Computed values

compound; symmetry; system; theory; remark; result
isolated neutral Cd–I diatomic system; -; lowest electronic state obtained, classical binary collision, repulsive part of the potential only, energy in the centre-of-mass frame; scalar-relativistic r2SCAN; not checked against measurements; "momentum-transfer cross section (at 100 eV) 5.54 Å²; momentum-transfer cross section (at 300 eV) 3.62 Å²; momentum-transfer cross section (at 1000 eV) 2.06 Å²; momentum-transfer cross section (at 3000 eV) 1.11 Å²"
the second intermediate in the aqueous cleavage of the In-As bond of InCl2(H2O)-AsH2 (a cluster model of InAs) by HCl; -; "3 further explicit waters, etchant at 1 mol/L, its parts already together, a path on which the metal first binds the new group; at this point: with the bond whole and a new group other than water on the metal"; B3LYP-D4/C-PCM; -; In-As distance (bond to the leaving group) 2.777 Å
O at the asymmetric 33.6° grain boundary (-2 -13 5)/(-3 -3 2) (Σ33) in bcc Mo; -; most stable arrangement found, 1.43 solute atoms per nm²; LAK + Landauer transport; the same calculation in r2SCAN missed its lab check on pure metals' clean boundaries; "specific resistance added to the clean boundary's 0.104 fΩ m²; specific resistance 0.990 fΩ m²; mean electron reflection probability (incident from the (-2 -13 5) grain) 54.0 %; mean electron reflection probability (incident from the (-3 -3 2) grain) 53.5 %; Landauer conductance per area 0.5426 ×10¹⁵ S/m²"
amorphous form of In2O3; -; In atom (bonded to 5 O at 2.05 to 2.27 Å), quenched structure 3, no defects; LAK on r2SCAN geometries; "such values missed their lab check, which had only other elements; a learned potential made the glass"; quadrupole coupling C_Q of ¹¹⁵In -235 MHz
the gas-phase dissociation SiHCl2⁺ → SiCl2 + H⁺; -; -; ωB97M-V//ωB97X-D3(BJ); not checked against measurements; dissociation energy at 0 K 7.61 eV
germanium substituting for gallium together with added hydrogen near the amorphous SiO2/amorphous InGaZnO4 interface; -; 2.5 Å into the a-InGaZnO4 from interface 1; HSE06; "one site in one model; shallow levels aren't counted"; stable charge across the gap of amorphous InGaZnO4 2 e
MoOBr adspecies on the Si termination of Mo3Si(110); -; -; rev-vdW-DF2; -; "shortest bond from adsorbate Mo to surface Si 2.46 Å; shortest bond from adsorbate Mo to surface Mo 2.69 Å; shortest bond from adsorbate O to surface Si 1.74 Å; shortest bond from adsorbate O to surface Mo 2.24 Å; Mo-Br bond length within the adsorbate 2.44 Å; Mo-O bond length within the adsorbate 2.01 Å"
SiF2CH3 adsorbed on Si-terminated t-WSi2(112); -; -; r2SCAN+rVV10//rev-vdW-DF2; the same calculation in rev-vdW-DF2 missed its lab check; formation energy (against CH4(g), SiH4(g), HF(g) and H2(g)) -3.45 eV
amorphous In-Ga-Zn oxide (In:Ga:Zn = 1:3:6); -; "O atom (bonded to 2 In and 2 Zn; 3.97 Å from the defect) at an O vacancy (charge 0; the missing O was bonded to 1 Ga and 3 Zn; nearest metals Zn at 1.5 Å, Ga at 1.5 Å, Zn at 2.0 Å, Zn at 2.3 Å and Zn at 3.4 Å)"; r2SCAN; "not checked against measurements; a learned potential made the glass; with the core hole its sign may differ"; "initial-state O 1s binding-energy shift (relative to its element's mean in the defect-free film) -0.12 eV; initial-state O 1s binding-energy shift (relative to the same atom without the defect) -0.04 eV"
Ti(CH3) adsorbed on Al-terminated Al3Ti(110); -; -; RPBE//rev-vdW-DF2; the same calculation in rev-vdW-DF2 missed its lab check; formation energy (against Ti(s), CH4(g) and H2(g)) 0.97 eV
freestanding anatase (I41/amd) TiO2 (112) slab with 6 cation layers; -; 2 N substituted for 3 O, 1× per 29 Å² surface cell on each side; HSE06 on r2SCAN+rVV10 geometries; "not checked against measurements; the k-mesh can miss a band edge"; electron affinity (from the bulk band edge, mean of both faces) 4.11 eV
F occupying the oxygen site in amorphous 3:1:1 In-Ga-Zn oxide; -; site: O, original neighbors: Zn 1.96 Å, Zn 2.06 Å, In 2.08 Å, Zn 2.14 Å, Fermi level: CBM, reference states: ½F2 and ½O2; HSE06 (relaxed in HSE06); "a learned potential made the glass; not checked against measurements; one site in one model; the ion has left its site, so it's more like an interstitial near a neutral vacancy"; formation energy (charge -1) 0.09 eV
polar o-HfO2 with 3.12% of the cations replaced by Ca and 1.56% of the O sites left vacant as compensation; -; epitaxially strained to the (001) plane of the polar phase at +1% biaxial strain, in its own lowest-energy orientation, single Hf31CaO63 SQS; LDA; not checked against measurements; "shortest edge of the pseudocubic cell 4.955 Å; middle edge of the pseudocubic cell 5.030 Å; longest edge of the pseudocubic cell 5.237 Å"
bare InP(110); -; "reaction Al(CH3)3(g) → Al(CH3)2* + CH3* (dissociative adsorption; Al(CH3)2 goes to the P atom and CH3 to the In atom) at two bonded surface atoms (bare In and bare P), calculated in a cell of 1.47 square nanometers"; transition-state theory on RPBE//r2SCAN+rVV10; r2SCAN+rVV10 missed its lab check on barriers; log10 of the rate of crossing the barrier in s⁻¹ (from the gas at 1 Torr, per free site, 700 °C) 0.1
bare α-Al2O3(0001); -; "surface Al atom (bonded to 3 O, and to N of the adsorbate; 0.4 Å above the adsorbate-free surface's top heavy atom) beside intact adsorbed SiH3(NiPr2), coverage 0.73 per nm²"; PBEsol ΔSCF on r2SCAN+rVV10 geometries; "its lab check passed, but had no case like this; its calibration, in a metal, may not carry over; at best metastable, as a reacted form is lower"; core-level Al 2p3/2 binding energy (from the vacuum level of the adsorbate-free surface, calibrated to one measured line) 78.14 eV
BiPdTe; P213; r2SCAN structure; r2SCAN with spin–orbit coupling + Boltzmann transport with a constant mean free path; "not checked against measurements; without dispersion, so weakly bound layers or chains may lie too far apart"; "transverse orbital magnetoresistance Δρ/ρ (averaged over three axes, with field times mean free path at 100 T nm) 2.0 %; transverse orbital magnetoresistance Δρ/ρ (averaged over three axes, with field times mean free path at 1000 T nm) 63 %; longitudinal orbital magnetoresistance Δρ/ρ (averaged over three axes, with field times mean free path at 100 T nm) 1.0 %; longitudinal orbital magnetoresistance Δρ/ρ (averaged over three axes, with field times mean free path at 1000 T nm) 25 %"
gas-phase dissociative electron attachment e⁻ + IrCp(C2H4)(CO) → Ir(C2H4)(CO) + Cp⁻; -; -; r2SCAN-D4//ωB97X-D3(BJ); not checked against measurements; thermochemical threshold energy at 0 K 2.37 eV
GdScO3 in its perovskite form; -; single-domain P21/m film, (001) orientation, biaxial strain of +1%, a ≤ b in pseudocubic notation, fixed cell at 0 K; LDA; not checked against measurements; "mean static permittivity 24.7; static permittivity normal to the film 22.0; static permittivity along a 24.6; static permittivity along b 27.6; static permittivity along c 21.9"
non-crystalline In–Ga–Zn oxide with [In]:[Ga]:[Zn] = 3:2:1; -; "Zn atom (neighbours O at 1.87, 1.91 and 2.06 Å; nearest metal Ga at 2.66 Å; 1.68 Å from the defect) at an O vacancy holding one H (charge 0; as H on metal; the missing O was bonded to 1 Ga and 3 Zn; nearest metals Zn at 1.7 Å, Ga at 1.8 Å, Zn at 2.0 Å, In at 3.2 Å and Ga at 3.5 Å)"; r2SCAN; "a learned potential made the glass; this form is never the stable one in HSE06"; "net s spin on the atom (in its PAW sphere) 0.033 electrons; net p spin on the atom (in its PAW sphere) 0.048 electrons; net d spin on the atom (in its PAW sphere) 0.022 electrons"
gaseous Rh(SiH3)(CO)2; -; name: dicarbonyl(silyl)rhodium; ωB97X-D3(BJ); -; zero-point energy 1.130 eV
Si3Ge (P-4m2) with B on 3.12% of the Ge sites (3.8×10²⁰ cm⁻³); -; ordered alloy, periodic array of neutral dopants, at the undoped r2SCAN lattice, no spin-orbit coupling; TASK on r2SCAN geometries; the same calculation in HSE06 missed its lab check; "computed change in the band gap (undoped host with as many holes in jellium) 0.008 eV; optical effective mass (undoped host with as many holes in jellium) 0.295 m_e; unscreened plasma energy (undoped host with as many holes in jellium) 1.33 eV"
indium gallium zinc oxide; R3m; point defect Ir_{Zn}; r2SCAN with HSE06 band edges; "spin-orbit coupling matters here, and is left out; less sure for a partly filled d or f shell; the host's gap may be too narrow"; "transition level above valence band (+2/+1) 1.99 eV; transition level below conduction band (+2/+1) 1.03 eV"
gaseous FeBr(CO); -; name: bromo(carbonyl)iron; r2SCAN-D4//ωB97X-D3(BJ); not checked against measurements; "vertical ionization energy 8.74 eV; adiabatic ionization energy 8.53 eV; vertical electron affinity 1.31 eV; adiabatic electron affinity 1.49 eV; anion vertical detachment energy 1.57 eV"
non-crystalline In-Zn oxide of metal composition In:Zn = 1:2; -; "O atom (bonded to 4 Zn; 2.88 Å from the defect) at an O vacancy holding one H (charge -1; as H on metal; the missing O was bonded to 1 In and 3 Zn; nearest metals In at 1.9 Å, Zn at 1.9 Å, Zn at 2.3 Å, Zn at 2.4 Å and Zn at 3.6 Å)"; HSE06 on r2SCAN geometries; "such values missed their lab check; a learned potential made the glass; it may ionize in a larger cell; metals trap two of the electrons, and in HSE06 such forms are almost never as stable as charge +1"; quadrupole coupling C_Q of ¹⁷O 1.94 MHz